Within r²SCAN, missing O atom near the interface of amorphous Y2O3 with amorphous SiO2 (distance to interface 1 = 1.7 Å, in a-Y2O3, Y coordination number 4) (remark: one site in one model; shallow levels aren't counted; a lower structure may be missing) is found to have a stable charge state q at EF = EV (amorphous Y2O3) of 2 e and a q at EF = E_CBM of amorphous Y2O3 of 0.00 e.